First-principles data

HSE06 predicts that BaZnWF7 in P21/c has a calculated minimum direct band gap of 3.24 eV.
r2SCAN gives hexagonal Be₃ZnCsF₉ in P6̄c2, #188 a calculated minimum direct band gap of 7.19 eV.
HSE06 gives tetragonal IrTiInO₆ in P4₂nm, #102 a calculated minimum direct band gap of 1.64 eV.
HSE06 predicts that monoclinic HfY₂Rb₂S₆ in C2/m, #12 has a calculated minimum direct band gap of 3.35 eV, a bandgap calculated with spin–orbit coupling (SOC) of 2.95 eV and a calculated direct gap Eg,dir with spin-orbit coupling included of 3.35 eV.
HSE06 predicts that hexagonal YCaNaH₆ in P6̄, #174 has a calculated minimum direct band gap of 4.67 eV and a bandgap calculated with spin–orbit coupling (SOC) of 4.17 eV.
HSE06 gives monoclinic YP₅O₁₄ in C2/c, #15 a calculated minimum direct band gap of 7.56 eV and a bandgap calculated with spin–orbit coupling (SOC) of 7.50 eV.
HSE06 predicts that monoclinic CoGeOS in P2₁/m, #11 has a calculated minimum direct band gap of 1.22 eV.
HSE06 predicts that triclinic C₁₀H₁₀Cl₆OZr in P1̄, #2 has a calculated minimum direct band gap of 3.71 eV and a bandgap calculated with spin–orbit coupling (SOC) of 3.68 eV.